Computed values

La1 Pd5 Sn1 (P4/mmm) / r²SCAN / mean Bader effective charge Q_B of La 1.48 e / mean Bader effective charge Q_B of Pd -0.45 e / mean Bader effective charge Q_B of Sn 0.75 e
Ga2 Pt2 Sc1 Zn1 (P-3m1) / r²SCAN / mean Bader effective charge Q_B of Sc 1.66 e / mean Bader effective charge Q_B of Pt -1.46 e / mean Bader effective charge Q_B of Zn 0.43 e / mean Bader effective charge Q_B of Ga 0.42 e
CuClF (Pmmn) / r²SCAN+U+rVV10 / mean Bader effective charge Q_B of Cu 1.21 e / mean Bader effective charge Q_B of Cl -0.46 e / mean Bader effective charge Q_B of F -0.75 e
Cl6 Na1 Sn1 V1 (P-31c) / r²SCAN+U+rVV10 / mean Bader effective charge Q_B of Na 0.88 e / mean Bader effective charge Q_B of Sn 1.40 e / mean Bader effective charge Q_B of V 1.79 e / mean Bader effective charge Q_B of Cl -0.68 e
Cr4 Cu3 Mg1 O12 (Im-3) / r²SCAN+U / mean Bader effective charge Q_B of Cu 1.25 e / mean Bader effective charge Q_B of Mg 1.80 e / mean Bader effective charge Q_B of Cr 1.99 e / mean Bader effective charge Q_B of O -1.13 e
N1 S2 Y3 (P-3m1) / r²SCAN / mean Bader effective charge Q_B of Y 1.78 e / mean Bader effective charge Q_B of N -2.06 e / mean Bader effective charge Q_B of S -1.64 e
K3 S8 Y3 Zr1 (R-3m) / r²SCAN+rVV10 / mean Bader effective charge Q_B of K 0.82 e / mean Bader effective charge Q_B of Y 2.03 e / mean Bader effective charge Q_B of Zr 2.24 e / mean Bader effective charge Q_B of S -1.35 e
Ca1 Cu6 Sb2 (P4/mmm) / r²SCAN / mean Bader effective charge Q_B of Ca 1.44 e / mean Bader effective charge Q_B of Cu -0.01 e / mean Bader effective charge Q_B of Sb -0.68 e
Hf1 Pd1 Ti2 (P4mm) / r²SCAN / mean Bader effective charge Q_B of Hf 0.43 e / mean Bader effective charge Q_B of Ti 0.54 e / mean Bader effective charge Q_B of Pd -1.51 e
Cl5 K4 Rb1 (C2/m) / r²SCAN+rVV10 / mean Bader effective charge Q_B of Rb 0.84 e / mean Bader effective charge Q_B of K 0.85 e / mean Bader effective charge Q_B of Cl -0.85 e
F5 N2 Nb1 (Imm2) / r²SCAN+rVV10 / mean Bader effective charge Q_B of Nb 3.12 e / mean Bader effective charge Q_B of N 0.00 e / mean Bader effective charge Q_B of F -0.63 e
C20H22O6 (C2) / r²SCAN+rVV10 / mean Bader effective charge Q_B of C 0.22 e / mean Bader effective charge Q_B of H 0.11 e / mean Bader effective charge Q_B of O -1.13 e
Al1 Fe6 V1 (P4/mmm) / r²SCAN / mean Bader effective charge Q_B of V 0.89 e / mean Bader effective charge Q_B of Fe -0.37 e / mean Bader effective charge Q_B of Al 1.36 e
B6 Fe12 Y1 (R-3m) / r²SCAN / mean Bader effective charge Q_B of Y 1.77 e / mean Bader effective charge Q_B of Fe 0.24 e / mean Bader effective charge Q_B of B -0.78 e
Ba3LaInSe6 (R-3c) / r²SCAN+rVV10 / mean Bader effective charge Q_B of Ba 1.46 e / mean Bader effective charge Q_B of La 1.81 e / mean Bader effective charge Q_B of In 1.20 e / mean Bader effective charge Q_B of Se -1.23 e
Co5 Ga4 V1 (P4/mmm) / r²SCAN / mean Bader effective charge Q_B of V 1.00 e / mean Bader effective charge Q_B of Co -0.42 e / mean Bader effective charge Q_B of Ga 0.28 e
Bi3 Se1 Te2 (P-3m1) / r²SCAN+rVV10 / mean Bader effective charge Q_B of Bi 0.60 e / mean Bader effective charge Q_B of Te -0.46 e / mean Bader effective charge Q_B of Se -0.87 e
HfTa3B4 (Pmm2) / r²SCAN / mean Bader effective charge Q_B of Hf 1.49 e / mean Bader effective charge Q_B of Ta 1.06 e / mean Bader effective charge Q_B of B -1.17 e
NaCoS2 (P-3m1) / r²SCAN / mean Bader effective charge Q_B of Na 0.84 e / mean Bader effective charge Q_B of Co 0.82 e / mean Bader effective charge Q_B of S -0.83 e
Ba5 Ca1 Zn4 (P4/mmm) / r²SCAN / mean Bader effective charge Q_B of Ba 0.97 e / mean Bader effective charge Q_B of Ca -0.36 e / mean Bader effective charge Q_B of Zn -1.12 e
TlAg2LaCl6 (R3) / r²SCAN+rVV10 / mean Bader effective charge Q_B of Tl 0.78 e / mean Bader effective charge Q_B of Ag 0.62 e / mean Bader effective charge Q_B of La 2.12 e / mean Bader effective charge Q_B of Cl -0.69 e
Al4 Co3 Rh1 (P4/mmm) / r²SCAN / mean Bader effective charge Q_B of Co -1.98 e / mean Bader effective charge Q_B of Rh -2.14 e / mean Bader effective charge Q_B of Al 2.02 e
chromium disilicide (I4/mmm) / r²SCAN / mean Bader effective charge Q_B of Cr 0.37 e / mean Bader effective charge Q_B of Si -0.18 e
Cs3 Na1 Np2 S6 (C2/m) / r²SCAN+rVV10 / mean Bader effective charge Q_B of Cs 0.79 e / mean Bader effective charge Q_B of Na 0.87 e / mean Bader effective charge Q_B of Np 2.06 e / mean Bader effective charge Q_B of S -1.22 e